{"formula": "FeCo₃Ga₂ (101̄1)", "sg": "#164", "case": "outermost layer half a plane of Ga, subsurface 3 Co", "xc": "r2SCAN", "scalar surface stress ½ Tr f (positive if tensile) [N/m]": 2.0}
{"formula": "TiTaO4", "sg": "Cmmm", "case": "(010) surface, ending in O over TiTaO2", "xc": "r2SCAN", "scalar surface stress ½ Tr f (positive if tensile) [N/m]": 1.7}
{"formula": "Ni₂ZrSb (0001)", "sg": "#194", "case": "outermost layer half a plane of Sb, subsurface Ni", "xc": "r2SCAN", "scalar surface stress ½ Tr f (positive if tensile) [N/m]": 1.5}
{"formula": "BaGa₂Sb₂ (100)", "sg": "#62", "case": "outermost layer Ga, subsurface Ba", "xc": "r2SCAN+rVV10", "scalar surface stress ½ Tr f (positive if tensile) [N/m]": -0.4}
{"formula": "RbTbS₂ (0001)", "sg": "#166", "case": "outermost layer half a plane of Rb, subsurface S", "xc": "r2SCAN+rVV10", "scalar surface stress ½ Tr f (positive if tensile) [N/m]": 0.0}
{"formula": "NiRu₂Ga₃ (001)", "sg": "#65", "case": "outermost layer half a plane of Ga, subsurface NiRu₂", "xc": "r2SCAN", "scalar surface stress ½ Tr f (positive if tensile) [N/m]": 1.3}
{"formula": "Rb₂CuBr₂Cl₂ (001)", "sg": "#64", "case": "outermost layer Cl, subsurface Rb₂CuBr₂", "xc": "r2SCAN+rVV10", "scalar surface stress ½ Tr f (positive if tensile) [N/m]": 0.1}
{"formula": "SrAu2Si2", "sg": "I4/mmm", "case": "(101) surface, ending in half a plane of Sr over Au", "xc": "r2SCAN", "scalar surface stress ½ Tr f (positive if tensile) [N/m]": 1.6}
{"formula": "ZrGa (001)", "sg": "#141", "case": "outermost layer Zr, subsurface Ga", "xc": "r2SCAN", "scalar surface stress ½ Tr f (positive if tensile) [N/m]": -0.2}
{"formula": "GdBe₁₃ (111)", "sg": "#226", "case": "outermost layer half a plane of Be, subsurface half a plane of Be, half a plane of Be and 3 Be", "xc": "r2SCAN", "scalar surface stress ½ Tr f (positive if tensile) [N/m]": 0.9}
{"formula": "La₅Ir₂O₁₂ (001)", "sg": "#12", "case": "outermost layer half a plane of Ir, subsurface 2 O", "xc": "r2SCAN", "scalar surface stress ½ Tr f (positive if tensile) [N/m]": 3.4}
{"formula": "Cs2Li3I5", "sg": "C2/m", "case": "(010) surface, ending in Cs2Li3I5 over Cs2Li3I5", "xc": "r2SCAN+rVV10", "scalar surface stress ½ Tr f (positive if tensile) [N/m]": 0.1}
{"formula": "vacancy-ordered double perovskite rubidium hexaiodoplatinate (110)", "case": "outermost layer 2 I, subsurface Rb₂PtI₂", "xc": "r2SCAN+rVV10", "scalar surface stress ½ Tr f (positive if tensile) [N/m]": 0.0}
{"formula": "UPdSn (101̄0)", "sg": "#194", "case": "outermost layer PdSn, subsurface 2 U", "xc": "r2SCAN", "scalar surface stress ½ Tr f (positive if tensile) [N/m]": 2.1}
{"formula": "Ba₂PdGa₁₀ (101)", "sg": "#139", "case": "outermost layer Ga, subsurface Ga, Ga, Ga and Ba", "xc": "r2SCAN", "scalar surface stress ½ Tr f (positive if tensile) [N/m]": 1.5}
{"formula": "PdAl (110)", "sg": "#198", "case": "outermost layer Pd, subsurface PdAl", "xc": "r2SCAN", "scalar surface stress ½ Tr f (positive if tensile) [N/m]": 1.5}
{"formula": "CdIn₄Sb₄Se (112̄0)", "sg": "#160", "case": "outermost layer CdIn₄Sb₄Se, subsurface CdIn₄Sb₄Se", "xc": "r2SCAN+rVV10", "scalar surface stress ½ Tr f (positive if tensile) [N/m]": 0.4}
{"formula": "Y₃Pd (100)", "sg": "#62", "case": "outermost layer Y, subsurface Pd", "xc": "r2SCAN", "scalar surface stress ½ Tr f (positive if tensile) [N/m]": 1.1}
{"formula": "MnCo₂Ga₃ (103)", "sg": "#123", "case": "outermost layer MnCoGa₂, subsurface CoGa", "xc": "r2SCAN", "scalar surface stress ½ Tr f (positive if tensile) [N/m]": 2.1}
{"formula": "CrAu₄ (110)", "sg": "#87", "case": "outermost layer Au, subsurface Au and Cr", "xc": "r2SCAN", "scalar surface stress ½ Tr f (positive if tensile) [N/m]": 1.4}
{"formula": "Mg₅Pd₂ (101̄1)", "sg": "#194", "case": "outermost layer half a plane of Mg, subsurface Mg and 2 Pd", "xc": "r2SCAN", "scalar surface stress ½ Tr f (positive if tensile) [N/m]": 0.4}
{"formula": "Rh₂CuGa (110)", "sg": "#225", "case": "outermost layer Rh₂CuGa, subsurface Rh₂CuGa", "xc": "r2SCAN", "scalar surface stress ½ Tr f (positive if tensile) [N/m]": 2.8}
{"formula": "D019 Co₃Pt (0001)", "sg": "#194", "case": "outermost layer Co₃Pt, subsurface Co₃Pt", "xc": "r2SCAN", "scalar surface stress ½ Tr f (positive if tensile) [N/m]": 2.6}
{"formula": "AgCuS (silver copper sulfide)", "sg": "#62", "case": "(010) face, outermost layer AgCuS, subsurface AgCuS", "xc": "r2SCAN", "scalar surface stress ½ Tr f (positive if tensile) [N/m]": -0.3}